DFT results

With r2SCAN on r2SCAN+rVV10 geometries, we obtain for intact adsorbed Ti(OMe)4 on non-crystalline Al2O3 carrying 7.2 OH per nm² of surface (coverage 0.90 per nm²) (remark: one small patch, and a learned potential made the glass; the surface is metastable, as it has a lower form) a vacuum-level shift upon adsorption (vs. the adsorbate-free surface) of -0.60 eV.
Calculations on a foreign Ag atom on the (111) crystal face of Ni in Fm-3m, #225 (unreconstructed, with the A step (close-packed, with a square microfacet), on the vicinal (557) surface with terraces 12.0 Å wide, one Ag per 7.3 Å of step) with RPBE on rescaled PBEsol geometries (remark: not checked against measurements) yield an E_terrace − E_step (total energies at the most stable site of each kind, positive if the step is preferred) of 0.43 eV, a change in step formation energy per unit length when Ag moves from a terrace site to a step site of -57 meV/Å, a log₁₀ of the step/terrace Boltzmann population ratio per site at 25 °C (lowest-energy site of each, dilute limit) of 7.3, a log₁₀ of the step/terrace Boltzmann population ratio per site at 200 °C (lowest-energy site of each, dilute limit) of 4.6 and a log₁₀ of the step/terrace Boltzmann population ratio per site at 400 °C (lowest-energy site of each, dilute limit) of 3.2.